DFT results

We ran transition-state theory on rev-vdW-DF2//r²SCAN+rVV10 on the reaction O-H* + MoO2Cl2 → O-MoO2Cl* + HCl at a full inhibitor layer of pivalic acid (bound by tBuCOOH + OH* → C5H9O2* + H2O; 2.8 per nm²), less one molecule per cell, on OH-terminated amorphous SiO2 (4.1 OH nm⁻²) (1.45 nm² cell, gas at 10 Pa) (remark: not checked against measurements; one patch of a glass that a learned potential made; the slab has a lower form; with estimated vibrations) and found that its Arrhenius activation energy for reaction from the adsorbed state (400 °C) is 0.72 eV, its log10 k_fwd (k_fwd in s⁻¹, adsorbed reactant) at 400 °C is 7.9, its log10 of the rate constant of the reverse reaction in s⁻¹ at 400 °C is 10.9 and its decadic logarithm of the reaction probability per incident molecule at 400 °C is -7.0.
We ran transition-state theory on rev-vdW-DF2//r²SCAN+rVV10 on the reaction [C2H5O]* + Hf(NMe2)4 → NMe2* + [C2H5O]Hf(NMe2)3 (Hf(NMe2)4 = tetrakis(dimethylamido)hafnium) at a full inhibitor layer of ethanol (bound by EtOH → C2H5O* + ½ H2; 4.7 per nm²), less one molecule per cell, on bare Cu(111) (1.48 nm² cell, gas at 10 Pa) (remark: not checked against measurements; from a constrained structure, not a true saddle; the top may be a constrained point on the way into the layer; with estimated vibrations) and found that its Arrhenius activation energy for reaction from the adsorbed state (250 °C) is 0.57 eV, its log10 k_fwd (k_fwd in s⁻¹, adsorbed reactant) at 250 °C is 7.6 and its decadic logarithm of the reaction probability per incident molecule at 250 °C is -10.2.
When the reaction WF6 → WF5* + F* at a full inhibitor layer of aniline (bound by aniline → C6H6N* + ½ H2; 4.5 per nm²), less one molecule per cell, on clean (100)-oriented TiN surface (1.78 nm² cell, gas at 10 Pa) is calculated with transition-state theory on optB88-vdW//r²SCAN+rVV10 (remark: not checked against measurements; from a constrained structure, not a true saddle; the adsorbed precursor is ionized, so this holds only at about one per cell; the rate leaves out the wait in a deeper state, so may be far too fast; the top may be a constrained point on the way into the layer; with estimated vibrations), the Arrhenius activation energy for reaction from the adsorbed state (400 °C) is 0.28 eV and the log10 k_fwd (k_fwd in s⁻¹, adsorbed reactant) at 400 °C is 10.1.
We ran transition-state theory on rev-vdW-DF2//r²SCAN+rVV10 on the reaction [C4H10O3P]H* + HfCl4 → [C4H10O3P]HfCl3* + HCl at a full inhibitor layer of butylphosphonic acid (bound by BuPO3H2 + OH* → PC4H10O3* + H2O; 3.4 per nm²) on amorphous TiO2 with 4.1 OH per nm² (1.46 nm² cell, gas at 10 Pa) (remark: not checked against measurements; an unconfirmed saddle; one patch of a glass that a learned potential made; with estimated vibrations) and found that its Arrhenius activation energy for reaction from the adsorbed state (250 °C) is 0.87 eV, its log10 k_fwd (k_fwd in s⁻¹, adsorbed reactant) at 250 °C is 4.8 and its decadic logarithm of the reaction probability per incident molecule at 250 °C is -0.2.
When the reaction O-H* + SiMe3(NMe2) → O-SiMe3* + HNMe2 (SiMe3(NMe2) = (dimethylamino)trimethylsilane) on β-Si3N4(0001) with mixed OH/NH termination (6.0 and 6.0 groups per nm², respectively) (1.50 nm² cell, gas at 10 Pa) is calculated with transition-state theory on optB88-vdW//r²SCAN+rVV10 (remark: r2SCAN+rVV10 missed its lab check on sticking probabilities; a higher saddle may lie on the way; the saddle covers only part of the step; the slab has a lower form), the Arrhenius activation energy for reaction from the adsorbed state (250 °C) is 0.73 eV, the log10 k_fwd (k_fwd in s⁻¹, adsorbed reactant) at 250 °C is 3.6, the log10 of the rate constant of the reverse reaction in s⁻¹ at 250 °C is -1.4 and the decadic logarithm of the reaction probability per incident molecule at 250 °C is -4.2.
When the reaction O-H* + Hf(NMe2)4 → O-Hf(NMe2)3* + HNMe2 (Hf(NMe2)4 = tetrakis(dimethylamido)hafnium) at a full inhibitor layer of trimethoxy(phenyl)silane (bound by SiPh(OMe)3 + H* → SiC8H11O2* + CH4O; 2.5 per nm²), less one molecule per cell, on OH-terminated amorphous HfO2 (6.7 OH nm⁻²) (1.19 nm² cell, gas at 10 Pa) is calculated with transition-state theory on r²SCAN+rVV10 (remark: not checked against measurements; a higher saddle may lie on the way; a surface atom is drawn up, over an unknown barrier; an unconfirmed saddle; one patch of a glass that a learned potential made; the reference layer relaxed to a lower form; with estimated vibrations), the Arrhenius activation energy for reaction from the adsorbed state (250 °C) is 0.94 eV, the log10 of the prefactor of the reaction from the adsorbed state in s⁻¹ at 250 °C is 10.3, the log10 k_fwd (k_fwd in s⁻¹, adsorbed reactant) at 250 °C is 1.2, the log10 of the rate constant of the reverse reaction in s⁻¹ at 250 °C is 7.8 and the decadic logarithm of the reaction probability per incident molecule at 250 °C is -9.6.
We ran transition-state theory on ωB97M-V//r²SCAN+rVV10 on the reaction O-H* + MoO2Cl2 → O-MoO2Cl* + HCl at a full inhibitor layer of ethanol (bound by EtOH + OH* → C2H5O* + H2O; 3.4 per nm²), less one molecule per cell, on amorphous WO3 with 4.1 OH per nm² (a model of tungsten's native oxide) (1.46 nm² cell, gas at 10 Pa) (remark: not checked against measurements; from a constrained structure, not a true saddle; one patch of a glass that a learned potential made; with estimated vibrations) and found that its Arrhenius activation energy for reaction from the adsorbed state (400 °C) is 1.01 eV, its log10 k_fwd (k_fwd in s⁻¹, adsorbed reactant) at 400 °C is 5.7, its log10 of the rate constant of the reverse reaction in s⁻¹ at 400 °C is 8.2 and its decadic logarithm of the reaction probability per incident molecule at 400 °C is -6.5.
When the reaction [C6H6N]* + Mo(MeCp)(CO)2(NO) → [C6H6N]Mo(MeCp)(CO)(NO)* + CO (Mo(MeCp)(CO)2(NO) = dicarbonyl(methylcyclopentadienyl)(nitrosyl)molybdenum) at a full inhibitor layer of aniline (bound by aniline + OH* → C6H6N* + H2O; 4.5 per nm²), less one molecule per cell, on OH-terminated amorphous Al2O3 (7.2 OH nm⁻²) (1.11 nm² cell, gas at 10 Pa) is calculated with transition-state theory on optB88-vdW//r²SCAN+rVV10 (remark: not checked against measurements; an unconfirmed saddle; one patch of a glass that a learned potential made; the slab has a lower form; with estimated vibrations), the Arrhenius activation energy for reaction from the adsorbed state (250 °C) is 2.18 eV, the log10 k_fwd (k_fwd in s⁻¹, adsorbed reactant) at 250 °C is -9.7, the log10 of the rate constant of the reverse reaction in s⁻¹ at 250 °C is 1.6 and the decadic logarithm of the reaction probability per incident molecule at 250 °C is -20.7.
When the reaction hexyne → C6H9* + H* (by C-H scission; hexyne = 3-hexyne) on bare Mo(110) surface (1.12 nm² cell, gas at 10 Pa) is calculated with transition-state theory on r²SCAN+rVV10 (remark: this method missed its lab check on sticking probabilities), the Arrhenius activation energy for reaction from the adsorbed state (250 °C) is 0.41 eV, the log10 of the prefactor of the reaction from the adsorbed state in s⁻¹ at 250 °C is 13.2, the log10 k_fwd (k_fwd in s⁻¹, adsorbed reactant) at 250 °C is 9.2, the log10 of the rate constant of the reverse reaction in s⁻¹ at 250 °C is 7.6 and the decadic logarithm of the reaction probability per incident molecule at 250 °C is 0.0.
We ran transition-state theory on r²SCAN+rVV10 on the reaction Si-H* + MoO2Cl2 → Si-(MoO2Cl2·H)* on fully H-covered 4H-SiC(0001) with one adatom on each top Si site (0.98 nm² cell, gas at 10 Pa) (remark: this method missed its lab check on sticking probabilities; on the hexagonally stacked one of this polytype's two terraces) and found that its Arrhenius activation energy for reaction from the adsorbed state (250 °C) is 1.08 eV, its log10 of the prefactor of the reaction from the adsorbed state in s⁻¹ at 250 °C is 11.6, its log10 k_fwd (k_fwd in s⁻¹, adsorbed reactant) at 250 °C is 1.2, its log10 of the rate constant of the reverse reaction in s⁻¹ at 250 °C is -2.4 and its log10 of forward reaction events per site per second at 250 °C, disregarding the reverse reaction is -9.1.
We ran transition-state theory on r²SCAN+rVV10 on the reaction Ru(tmm)(CO)3 → Ru(tmm)(CO)2* + CO* (Ru(tmm)(CO)3 = tricarbonyl(trimethylenemethane)ruthenium) at a full inhibitor layer of trimethoxy(propyl)silane (bound by Si(nPr)(OMe)3 → SiC5H13O2* + CH2O* + ½ H2; 2.0 per nm²) on bare W(110) surface (1.48 nm² cell, gas at 10 Pa) (remark: not checked against measurements; from a constrained structure, not a true saddle; other bonds change too; the inhibitors move aside, over an unknown barrier; the top may be a constrained point on the way into the layer; with estimated vibrations) and found that its Arrhenius activation energy for reaction from the adsorbed state (250 °C) is 1.42 eV, its log10 of the prefactor of the reaction from the adsorbed state in s⁻¹ at 250 °C is 10.3, its log10 k_fwd (k_fwd in s⁻¹, adsorbed reactant) at 250 °C is -3.4 and its log10 of forward reaction events per site per second at 250 °C, disregarding the reverse reaction is -11.3.
We ran transition-state theory on ωB97M-V//r²SCAN+rVV10 on the reaction C4H12NOSi* + H2 → C4H13NOSi + H* at a full inhibitor layer of bis(dimethylamino)dimethylsilane (bound by SiMe2(NMe2)2 + H* → SiC4H12N* + C2H7N; 3.1 per nm²) on OH-terminated amorphous Ta2O5 (4.7 OH nm⁻²) (1.27 nm² cell, gas at 10 Pa) (remark: r2SCAN+rVV10 missed its lab check on layers' densities and losses; an unconfirmed saddle; one patch of a glass that a learned potential made; the slab has a lower form; with estimated vibrations) and found that its Arrhenius activation energy for reaction from the adsorbed state (250 °C) is 1.75 eV, its log10 k_fwd (k_fwd in s⁻¹, adsorbed reactant) at 250 °C is -6.6, its log10 of the rate constant of the reverse reaction in s⁻¹ at 250 °C is 11.6 and its decadic logarithm of the reaction probability per incident molecule at 250 °C is -19.7.
We ran transition-state theory on r²SCAN+rVV10 on the reaction Hf(NMe2)4 → C8H23HfN4* + H* (by C-H scission; Hf(NMe2)4 = tetrakis(dimethylamido)hafnium) at a full inhibitor layer of ethanethiol (bound by EtSH → C2H5S* + ½ H2; 6.3 per nm²), less one molecule per cell, on bare Ru(0001) surface (1.57 nm² cell, gas at 10 Pa) (remark: not checked against measurements; with estimated vibrations) and found that its Arrhenius activation energy for reaction from the adsorbed state (250 °C) is 1.50 eV, its log10 of the prefactor of the reaction from the adsorbed state in s⁻¹ at 250 °C is 8.6, its log10 k_fwd (k_fwd in s⁻¹, adsorbed reactant) at 250 °C is -5.9 and its decadic logarithm of the reaction probability per incident molecule at 250 °C is -19.7.
When the reaction O-H* + HfI4 → O-HfI3* + HI on hydroxylated monoclinic ZrO2(-111), with 4.5 bridging OH per nm² (1.33 nm² cell, gas at 10 Pa) is calculated with transition-state theory on ωB97M-V//r²SCAN+rVV10 (remark: r2SCAN+rVV10 missed its lab check on sticking probabilities; a lower path may exist; includes a rearrangement of the surface; other bonds change too), the Arrhenius activation energy for reaction from the adsorbed state (250 °C) is 1.18 eV and the log10 k_fwd (k_fwd in s⁻¹, adsorbed reactant) at 250 °C is 1.8.